Calculated properties

scalar-relativistic r2SCAN predicts that a pair of neutral He and Sr atoms in vacuum (most stable electronic state found within the spin-unrestricted approach) has a mean-square total spin ⟨S²⟩ at a distance of 0.3 Å of 2.02, a mean-square total spin ⟨S²⟩ at a distance of 0.35 Å of 2.02, a mean-square total spin ⟨S²⟩ at a distance of 0.4 Å of 2.02, a mean-square total spin ⟨S²⟩ at a distance of 0.45 Å of 2.02, a mean-square total spin ⟨S²⟩ at a distance of 0.5 Å of 2.01 and a mean-square total spin ⟨S²⟩ at a distance of 0.6 Å of 0.00.